Computed values

According to DFT (PBEsol), Fe₂Mo [P6₃/mmc] (+1% equibiaxial strain in (10-10)) (remark: doubtful) has a net magnetization of 0.41 μB per atom. According to WC, GePb₂C₂Sn [Imm2] has a N(E) within ~0.2 eV of E_F of 0.105 states/eV per atom. According to DFT (PBE), PbAl₂SnO₆ [P4/mmm] has a mean atomic volume of 10.8 Å3/atom. At the DFT (LDA) level, TiSiC₂ [P3m1] (using the HfSiC₂ cell parameters) shows a calculated minimum direct band gap of 1.273 eV. At the PET-OMat-S+D3(BJ) (machine-learned potential) level, Hg3SSeTe [P3m1] shows an E_form of -0.12 eV per atom. At the PET-MAD-S 1.6 (machine-learned potential) level, In₄GaAlN₆ [P3m1] shows a mean atomic volume of 14.0 Å3/atom. At the vdW-DF-cx level, W3PtS8 [P-6m2] shows a N(E) within ~0.4 eV of E_F of 0.250 states/eV per atom. According to DFT (PBE), cubic CaTiO₃ has an a of 3.878 angstrom, a theoretical density of 3.871 g/cm³ and a mean nearest-neighbor separation of 2.100 angstrom. In the lab, it shows a = 3.897 Å (cubic perovskite, high-temperature phase, above 1634 K). In the lab, CaTiO3 (perovskite, Pnma) shows a density of 4 g/cm³ (specific gravity). According to MACE-MPA-0 (machine-learned potential), Fe₃NiN [Pm-3m] has a bulk modulus B of 207 GPa. According to DFT (PBEsol), NaBr [Fm-3m] (using the NaCl cell parameters) has a hole effective mass m_h* harmonically averaged over directions of 0.798 mₑ. According to PET-OMat-S (machine-learned potential), MgCoO2 [Pmn21] (+1% biaxial strain in the (010) plane) has an E_strained − E_unstrained of 1.214 meV atom⁻¹ and an average in-plane normal stress (+ tensile, − compressive) of 1.557 GPa. At the DFT (PBEsol) level, Cu₂S [Pn-3m] shows a CBM effective mass of 0.20 mₑ. According to RPBE+SOC, rock-salt ZrC has a N(E) within ~0.2 eV of E_F of 0.151 states/eV per atom and a mean Fermi velocity ⟨v_F⟩ of 5.374 10⁵ m/s. According to PET-OMAD-S (machine-learned potential), Al7As4Sb3 [R3m] (+1% biaxial strain in the (0001) plane) has an E_strained − E_unstrained of 1.819 meV atom⁻¹ and an average in-plane normal stress (+ tensile, − compressive) of 1.142 GPa. According to DFT (PBEsol), SiO2 [P6222] has a theoretical density of 2.400 g/cm³, a mean nearest-neighbor separation of 1.617 angstrom, a unit-cell parameter c of 5.567 angstrom and a shortest distance between silicon and a neighbouring atom of 1.617 angstrom. When it is measured, the density is 2.53 g/cm³ (β-quartz, high-temperature phase) and a = 5, c = 5.46 Å (β-quartz). According to rev-vdW-DF2, Ge₂Ga₂O₅ [P-3m1] (at p = 0.5 GPa) has a mean atomic volume of 11.8 Å3/atom. According to PET-OMat-S (machine-learned potential), HgZnSe2 [R3m] (remark: doubtful: it includes the strain energy of another functional's geometry) has an E_form of -0.41 eV per atom. At the DFT (LDA) level, CaCeCuO₄ [Aem2] (+1% equibiaxial strain in (001)) shows a N(E) within ~0.4 eV of E_F of 0.352 states/eV per atom, an E_strained − E_unstrained of 1.506 meV atom⁻¹ and an average in-plane normal stress (+ tensile, − compressive) of 2.233 GPa. According to GFN1-xTB (tight binding), CoNi₃Si₈ [Cmmm] (+1% equibiaxial strain in (001)) has an E_strained − E_unstrained of 0.934 meV atom⁻¹ and an average in-plane normal stress (+ tensile, − compressive) of 1.031 GPa. According to MACE-MPA-0 (machine-learned potential), Zr₂TiSiO₈ [Cmmm] has an isotropic shear modulus μ (Hill approximation) of 97.99 GPa and a Hill Young's modulus E_H of 254.0 GPa. At the vdW-DF-cx level, Ga₂AlSb₃ [Imm2] (under uniaxial strain of +3% in the [100] direction) shows a softest optical mode frequency at q = 0 (negative if unstable) of 52.27 cm^-1. According to DFT (LDA), PtNiGeSi [Pmn2₁] (under uniaxial strain of -1.5% in the [010] direction) has a longest Si bond length in the first coordination shell of 2.480 angstrom and a ⟨ε_⊥⟩ of 0.641 %. According to PBE+D3, AuLiBrI [P3m1] has a hole effective mass m_h* harmonically averaged over directions of 0.797 mₑ. At the DFT (PBE) level, KAgTe [P4/nmm] (under uniaxial strain of +1% in the [100] direction) shows a mean atomic volume of 31.7 Å3/atom. According to DFT (LDA), bcc Ca (remark: doubtful) has a Drude plasma energy ħω_p averaged over directions of 2.839 eV. At the DFT (PBEsol) level, HfTi3Si2Ge2 [Pm] shows an E_form of -0.77 eV per atom. At the rSCAN level, InC [Fm-3m] shows an E_form of 1.36 eV per atom. At the GFN1-xTB (tight binding) level, WMoS₂Se₂ [Cm] (-0.75% equibiaxial strain in (100)) (remark: doubtful: it relaxed to a cell whose proportions differ from the given one's by over 8%) shows a CBM effective mass of 1.17 mₑ. At the DFT (PBEsol) level, alpha-NaN₃ (at p = 6 GPa) (remark: without LO-TO splitting) shows a highest Γ-point phonon frequency of 2298 cm^-1. According to DFT (PBEsol), ZrTaB2 [P4/mmm] has a N(E) within ~0.2 eV of E_F of 0.315 states/eV per atom and a mean Fermi velocity ⟨v_F⟩ of 7.681 10⁵ m/s. At the SevenNet-l3i5 (machine-learned potential) level, Ge₂SiN₄ [P2₁/m] (under uniaxial strain of +1% in the [100] direction) shows a mean atomic volume of 12.0 Å3/atom. At the BLYP level, Sn₂GeSeTe₂ [P-3m1] shows a bulk modulus B of 37 GPa.